amorphous HfO2 film surface with an areal OH density of 6.7/nm², reaction O-H* + HfCpCl3 → O-Hf(C5H5)Cl2* + HCl (HfCpCl3 = trichloro(cyclopentadienyl)hafnium) at a full inhibitor layer of bis(dimethylamino)dimethylsilane (bound by SiMe2(NMe2)2 + H* → SiC4H12N* + C2H7N; 1.7 per nm²), less one molecule per cell,, surface cell area 1.19 nm² / HSE06-D3(BJ)//r2SCAN+rVV10 (remark: not checked against measurements; one patch of a glass that a learned potential made; the separated products may be too high) / energy of the separated products relative to the separated reactants -0.93 eV
TiN in Fm-3m, B on N's site at the top of the slip by 1/2[1-10] on (110) / r2SCAN meta-GGA (remark: not checked against measurements) / E_seg at the site nearest the fault plane, negative for binding 0.641 eV / minimum segregation energy among sites near the fault, negative if attractive -0.105 eV